Simulation summary

HSE06 ΔSCF on r2SCAN+rVV10 geometries gives a surface Zn atom (bonded to 3 O, and to O of the adsorbate; 1.2 Å below the adsorbate-free surface's top heavy atom) beside the adsorbed product of the step O-ZnEt* + H2O → O-Zn(OH)* + C2H6 (earlier: ZnEt2 binds at O-H and loses Et as C2H6) on hydroxylated wz-ZnO(0001) (5.6 μ-OH nm⁻²) (θ = 0.92 nm⁻²) (remark: its lab check passed, but had no case like this; the slab has an unscreened polarization field; the slab's own field lowers the top's lines by roughly 0.2 eV against the substrate's; the product may have lower forms) a XPS chemical shift of Zn 2p3/2 from the substrate component of 0.19 eV.

HSE06 ΔSCF on r2SCAN+rVV10 geometries predicts that a surface Zn atom (bonded to 3 O, and to Cl of the adsorbate; 1.7 Å below the adsorbate-free surface's top heavy atom) beside reacted SiHCl3 (split into Cl2HSi (on O and Zn) and Cl (on Ga)) on bare amorphous InGaZnO4 (coverage 0.86 per nm²) (remark: its lab check passed, but had no case like this; one small patch, and a learned potential made the glass; other products may be lower) has a XPS chemical shift of Zn 2p3/2 from the substrate component of 0.48 eV.